Simulation summary

DFT-PBEsol run on CuAg5 (#38), (010)-oriented surface, 4.2 Å thick finished: N(E) within ~0.2 eV of EF = 0.287 states/eV per atom
DFT-r2SCAN run on IrMn2N (#187), (11-20)-oriented surface, 9.2 Å thick (remark: doubtful: the cells may be in different spin or electronic states, so their differences needn't come from the stated change) finished: N(E) within ~0.2 eV of EF = 0.607 states/eV per atom, spin polarisation of the electronic states near the Fermi level = 43.52 %
DFT-PBEsol run on VW3Cr4 (P4/mmm), (110) surface, 4.2 Å film finished: N(E) within ~0.2 eV of EF = 1.361 states/eV per atom
DFT-PBEsol run on MgHf2In3 (P4/mmm) finished: N(E) within ~0.2 eV of EF = 0.469 states/eV per atom